First-principles data

polycrystalline MnP-type NiSi interconnect line with a 1 nm nonconducting liner, trench aspect ratio (depth:width) of 2, 295 K, walls fully diffuse, grain size = linewidth; r2SCAN + a Boltzmann-Landauer line model (remark: not checked against measurements; some of the line model's inputs missed their lab checks; the comparison may favor copper; the grain boundaries' resistance may not be converged; the grain boundaries' resistance may depend on the cell); resistance ratio to a Cu line with a 2 nm liner in a 10 nm wide trench: 2.86; resistance ratio to a Cu line with a 2 nm liner in a 20 nm wide trench: 3.98; resistance ratio to a Cu line with a 2 nm liner in a 50 nm wide trench: 4.78
β-gallium oxide in C2/m, Oᵢ–Sn(Ga), charge -1, on the O site with 3 Ga at 1.84 to 1.94 Å and the Ga site with 6 O at 1.94 to 2.07 Å, atom: O with 2 Ga at 1.95 to 2.00 Å, 1 Sn at 2.07 Å and 3 O at 2.36 to 2.54 Å, part of the defect; r²SCAN; ground-state Bader charge of O: -1.31 e
alpha-ThSi2-type lanthanum disilicide in I4₁/amd; r2SCAN+SOC + Boltzmann transport (remark: the same calculation in r2SCAN missed its lab check); a-axis phonon-limited resistivity at 373 K: 29.0 μΩ-cm; c-axis phonon-limited resistivity at 373 K: 31.0 μΩ-cm; orientationally averaged phonon-limited resistivity at 373 K: 29.7 μΩ-cm
amorphous In-Ga-Zn oxide (In:Ga:Zn = 2:1:1), O atom (bonded to 1 In and 2 Ga at 1.84 to 2.15 Å), defect-free, quenched sample 6; LAK on r2SCAN geometries (remark: such values missed their lab check; a learned potential made the glass); nuclear quadrupole coupling constant C_Q of ¹⁷O: 4.65 MHz